Task: estimate the HSE06 result for a boron–carbon defect pair (B_Si–C_O) in low quartz (SiO2) (charge -1, spin 1, about C1 symmetry, nucleus: O with 2 Si at 1.60 to 1.64 Å, 2.84 Å from the atom with the most spin).
Answer: principal component of A(¹⁷O) with the smallest absolute value -1.13 MHz, principal component of A(¹⁷O) with the second-largest magnitude -2.11 MHz, principal component of A(¹⁷O) with the largest absolute value -7.83 MHz and core-polarization contribution to the ¹⁷O isotropic hyperfine coupling constant 1.83 MHz